DFT results

Crystal & Case & Theory & Remark & Result \\
\hline
vacuum-separated ZrO2 (-101) slab containing 8 cation layers and constructed from the monoclinic structure (space group P21/c) & surface substitution 3 O → 2 N, coverage 1 per 35 Å² on each side & one-shot HSE06 on r2SCAN+rVV10 orbitals and geometries & this method missed its lab check; the k-mesh can miss a band edge & ionisation energy I from bulk Ev (mean of top and bottom faces) 7.65 eV \\
a free-standing (001) film of 6 cation layers cut from monoclinic (P21/c) Hf0.5Zr0.5O2 & Hf and Zr in alternate planes, at +1.5% biaxial strain, bare & r2SCAN+rVV10 & the same calculation in HSE06 missed its lab check; the k-mesh can miss a band edge & bulk-referenced IP of the surface with the higher vacuum energy 7.62 eV; ionisation potential from the bulk valence band maximum at the lower-vacuum-level face 7.54 eV \\
a free-standing (011) film of 8 cation layers cut from monoclinic (P21/c) HfO2 & with 5 H2O taken up on each face per 37 Å² cell & one-shot HSE06 on r2SCAN+rVV10 orbitals and geometries & not checked against measurements; some molecules are loosely bound and turn easily; sensitive to the arrangement of H; the k-mesh can miss a band edge & E_vac − E_VBM averaged over both surfaces 6.22 eV; E_vac − E_CBM averaged over both faces 0.76 eV; theoretical electronic band gap (counting any surface states) 5.47 eV \\